Calculated properties

At the GGA-PBE level, a neutral F vacancy in NaAuF$_{4}$ in I4/mcm (calculated in a cell of 24 atoms) shows a total magnetization of the cell of 1 Bohr magnetons and a highest spin moment of any atom of 0.514 Bohr magnetons.

At the GGA-PBE level, Mo substituting for vanadium in ZnV$_{2}$O$_{6}$ in C2 (1-in-8 replacement) shows a total magnetization of the cell of 1 Bohr magnetons and a highest spin moment of any atom of 0.240 Bohr magnetons.

According to optB88-vdW, a neutral In vacancy in In$_{2}$GaAlO$_{6}$ in P-6m2 (calculated in a cell of 30 atoms) has a total magnetization of the cell of 2.998 Bohr magnetons and a highest spin moment of any atom of 0.294 Bohr magnetons.

According to r²SCAN, Nb substituting for Zr in ZrGeO$_{4}$ in I-4m2 (1-in-5 replacement) has a total magnetization of the cell of 0.987 Bohr magnetons and a highest spin moment of any atom of 0.714 Bohr magnetons.

At the GGA-PBEsol level, Cl substituting for O in ThO2 in I4/mmm (under -2% of biaxial strain in the (001) plane, 1 in 16) shows a total magnetization of the cell of 1 Bohr magnetons and a highest spin moment of any atom of 0.038 Bohr magnetons.

At the GGA-PBE level, vanadium substituting for Cd in ordered CdTe$_{0.5}$Se$_{0.5}$ in P-4m2 (1-in-16 replacement) (remark: doubtful: the moment doesn't fit the electron count, so bands are partly filled on this k-mesh) shows a total magnetization of the cell of 2.75 Bohr magnetons and a highest spin moment of any atom of 2.189 Bohr magnetons.

At the GGA-PBEsol level, a neutral Ga vacancy (site 1 of 2) in β-Ga2Se3 in Cc (30-atom cell) (remark: doubtful: the moment doesn't fit the electron count, so bands are partly filled on this k-mesh) shows a total magnetization of the cell of 0.790 Bohr magnetons and a highest spin moment of any atom of 0.090 Bohr magnetons.

At the revPBE level, a neutral In vacancy in CuAu-ordered In$_{0.5}$Ga$_{0.5}$P in P-4m2 (calculated in a cell of 32 atoms) (remark: doubtful: the moment doesn't fit the electron count, so bands are partly filled on this k-mesh) shows a total magnetization of the cell of 0.778 Bohr magnetons and a highest spin moment of any atom of 0.139 Bohr magnetons.